First-principles data

Calculations on wurtzite CaO with 4 Be on Ca sites in a 16-formula-unit supercell (single SQS, relaxed to zero stress) with PBEsol (remark: not checked against measurements; the wurtzite cell is probably only metastable; the wurtzite cell's phonons weren't tested) yield an energy difference from the rocksalt polymorph of 86.6 meV per formula unit.